First-principles data

MnPd6Bi (space group R-3m, No. 166), (0001) facet by r²SCAN (remark: on (0001), next to Pd) → activation barrier Ea for H2S(ads) dissociation calculated with the r2SCAN functional 0.17 eV, r2SCAN transition-state energy for H2S dissociation -0.27 eV, adsorption energy ΔE_ads of H2S dissociated into neighboring fragments, calculated with r2SCAN -0.87 eV
NiBe3 (space group Pmma, No. 51), (100) facet by r²SCAN (remark: on the second side of (100), nearest to Be and Ni) → activation barrier Ea for H2S(ads) dissociation calculated with the r2SCAN functional 0.27 eV, r2SCAN transition-state energy for H2S dissociation -0.18 eV
NiSn (space group C2/m, No. 12), (100) facet by r²SCAN (remark: on the first side of (100), next to Ni) → activation barrier Ea for H2S(ads) dissociation calculated with the r2SCAN functional 0.31 eV
NbPd3Te (space group Pmmm, No. 47), (001) facet by r²SCAN (remark: on the second side of (001), next to Te) → activation barrier Ea for H2S(ads) dissociation calculated with the r2SCAN functional 1.75 eV, r²SCAN barrier height Eb for dissociative chemisorption of gaseous H2S 1.64 eV, adsorption energy ΔE_ads of H2S dissociated into neighboring fragments, calculated with r2SCAN 1.53 eV, r2SCAN transition-state energy for H2S dissociation 1.64 eV
TaNi4Pb (space group Cmcm, No. 63), (010) facet by r²SCAN (remark: on (010), next to Pb) → activation barrier Ea for H2S(ads) dissociation calculated with the r2SCAN functional 1.46 eV, r²SCAN barrier height Eb for dissociative chemisorption of gaseous H2S 1.34 eV, adsorption energy ΔE_ads of H2S dissociated into neighboring fragments, calculated with r2SCAN 1.28 eV, r2SCAN transition-state energy for H2S dissociation 1.34 eV
PtAg3 (space group Pm-3m), (111) surface by r²SCAN (remark: on (111), nearest to Pt) → activation barrier Ea for H2S(ads) dissociation calculated with the r2SCAN functional 0.29 eV, adsorption energy ΔE_ads of H2S dissociated into neighboring fragments, calculated with r2SCAN -1.09 eV, r2SCAN transition-state energy for H2S dissociation -0.42 eV
Ni3N (space group P6_322, No. 182), (11-21) facet by r²SCAN (remark: on (11−21), nearest to Ni) → activation barrier Ea for H2S(ads) dissociation calculated with the r2SCAN functional 0.16 eV, r2SCAN transition-state energy for H2S dissociation -1.05 eV
Pd30Rh6Te23 (space group P1), (001) surface by r²SCAN (remark: on the Pd3RhTe4 side of (001), next to Rh) → activation barrier Ea for H2S(ads) dissociation calculated with the r2SCAN functional 0.50 eV, adsorption energy ΔE_ads of H2S dissociated into neighboring fragments, calculated with r2SCAN -0.76 eV, r2SCAN transition-state energy for H2S dissociation -0.4 eV
L12 TiPt3 (space group Pm-3m, No. 221), (111) facet by r²SCAN (remark: on (111), nearest to Pt and Ti) → activation barrier Ea for H2S(ads) dissociation calculated with the r2SCAN functional 0.05 eV, r2SCAN transition-state energy for H2S dissociation -0.58 eV
Pd3As2P4 (space group Pbca, No. 61), (100) facet by r²SCAN (remark: on (100), nearest to As) → activation barrier Ea for H2S(ads) dissociation calculated with the r2SCAN functional 0.13 eV, r2SCAN transition-state energy for H2S dissociation -0.23 eV
Mg5RhPd5Pb (space group P4/mmm, No. 123), (001) facet by r²SCAN (remark: on (001), S nearest to Pb, H to Pd) → activation barrier Ea for H2S(ads) dissociation calculated with the r2SCAN functional 0.55 eV, r²SCAN barrier height Eb for dissociative chemisorption of gaseous H2S 0.38 eV, r2SCAN transition-state energy for H2S dissociation 0.38 eV
CoNiSn3 (space group P3m1, No. 156), (0001) facet by r²SCAN (remark: on the first side of (0001), S next to Sn, H to Co) → activation barrier Ea for H2S(ads) dissociation calculated with the r2SCAN functional 0.55 eV, r²SCAN barrier height Eb for dissociative chemisorption of gaseous H2S 0.46 eV, adsorption energy ΔE_ads of H2S dissociated into neighboring fragments, calculated with r2SCAN -0.51 eV, r2SCAN transition-state energy for H2S dissociation 0.46 eV